[SOGGA] BeCd2ZnSe4 (R3m), on the lattice of BeCd2ZnS4: theoretical band gap = 1.2 eV